Computed values

Compound & System & Method & Remark & log₁₀[r(1 Torr, 25 °C)/s⁻¹] for reaction from the gas phase (r per free site) & log₁₀[r(1 Torr, 250 °C)/s⁻¹] for reaction from the gas phase (r per free site) & log₁₀[r(1 Torr, 600 °C)/s⁻¹] for reaction from the gas phase (r per free site) \\
\hline
dimerized Si(100)-(2×1) with one terminal Si-H bond per dimer atom & etch step (*Si)2(*SiH)SiH + HCl(g) → (*Si)2SiHCl + *SiH2 (HCl breaking the Si-Si dimer bond; doped with As; As in place of a subsurface Si, two bonds from the site), simulation box with 1.18 nm² in-plane area & transition-state theory on RPBE//r²SCAN+rVV10 & r2SCAN+rVV10 missed its lab check on barriers; a state is metallic, and so sensitive to the k-mesh; for very heavy doping, and the dopant's effect is uncertain by about 0.1 eV & -17.6 & -8.3 & -3.2 \\